Computed values

| Crystal | Space group | Functional | Remark | Formation energy referenced to the C2/m phases of HfSnS4 and HfSnTe4 [meV/atom] |
|---|---|---|---|---|
| HfSnTe3S | P-1, No. 2 | DFT-r2SCAN | doubtful: it includes the strain energy of another functional's geometry | 6.554 |